Calculations on orthorhombic SnHgPbZnS4 [Pmm2, No. 25] with r²SCAN yield an average distance from Zn to its 6 nearest neighbors of 2.711 Å.